First-principles data

Experimentally, CoAl (Pm-3m) has a formation enthalpy of -26.4 kcal/mol (298 K).
Q: What does SevenNet-0 (machine-learned potential) give for cobalt monoaluminide (No. 166)?
A: The formation enthalpy is -0.31 eV per atom.

Q: What does rev-vdW-DF2 give for CrPtSe4 (No. 10)?
A: The formation enthalpy is -0.38 eV per atom.

Task: estimate the DFT (PBEsol) result for CoZnO2 (No. 156).
Answer: formation enthalpy -1.01 eV per atom

Q: What does MACE-MPA-0 (machine-learned potential) give for TaSiGe2 (P3m1) (remark: doubtful: it relaxed to a cell whose proportions differ from the given one's by over 8%)?
A: The formation enthalpy is 0.48 eV per atom.